First-principles data

Q: What does transition-state theory on optB88-vdW//r2SCAN+rVV10 give for the reaction [CHO2]* + Hf(NMe2)4 → NMe2* + [CHO2]Hf(NMe2)3 (Hf(NMe2)4 = tetrakis(dimethylamido)hafnium) at a full inhibitor layer of HCOOH (bound by HCOOH + OH* → CHO2* + H2O; 4.1 per nm²) on amorphous SiO2 with 4.1 OH per nm² (1.45 nm² cell, gas at 10 Pa) (remark: not checked against measurements; an unconfirmed saddle; one patch of a glass that a learned potential made; the slab has a lower form; with estimated vibrations)?
A: The log10 of net reaction events per site per second at 150 °C, disregarding competing reactions is -7.6, the log10 of net reaction events per site per second at 250 °C, disregarding competing reactions is -7.2 and the log10 of net reaction events per site per second at 350 °C, disregarding competing reactions is -6.9.

Q: What does transition-state theory on HSE06-D3(BJ)//r2SCAN+rVV10 give for the reaction [C2F3O2]* + Ru(tmm)(CO)3 → [C2F3O2]Ru(tmm)(CO)2* + CO (Ru(tmm)(CO)3 = tricarbonyl(trimethylenemethane)ruthenium) at a full inhibitor layer of CF3COOH (bound by CF3COOH + NH2* → C2O2F3* + NH3; 3.4 per nm²) on amorphous Si3N4 with 4.3 NH2 and 4.3 NH per 100 Å² of surface (in-plane cell area 1.16 nm², pressure of the gas 10 Pa) (remark: not checked against measurements; an unconfirmed saddle; its edge-sharing tetrahedra may be unusually reactive; one patch of a glass that a learned potential made; the slab has a lower form; with estimated vibrations)?
A: The log10 of net reaction events per site per second at 150 °C, disregarding competing reactions is -17.2, the log10 of net reaction events per site per second at 250 °C, disregarding competing reactions is -14.0 and the log10 of net reaction events per site per second at 350 °C, disregarding competing reactions is -11.7.

Task: estimate the transition-state theory on rev-vdW-DF2//r2SCAN+rVV10 result for the reaction HfCp(NMe2)3 → Hf(C5H5)(NMe2)2* + NMe2* (HfCp(NMe2)3 = (cyclopentadienyl)tris(dimethylamido)hafnium) at a full inhibitor layer of trimethylamine (bound by NMe3 → C3H8N* + ½ H2; 3.2 per nm²) on bare Ru(0001) slab (in-plane cell area 1.57 nm², pressure of the gas 10 Pa) (remark: not checked against measurements; a product has no bond to the surface, and might desorb; from a constrained structure, not a true saddle; other bonds change too; the inhibitors move aside, over an unknown barrier; the product can fall back, so it assumes a further step that takes 1 s; with estimated vibrations).
Answer: log10 of net reaction events per site per second at 150 °C, disregarding competing reactions -31.0, log10 of net reaction events per site per second at 250 °C, disregarding competing reactions -29.0 and log10 of net reaction events per site per second at 350 °C, disregarding competing reactions -27.6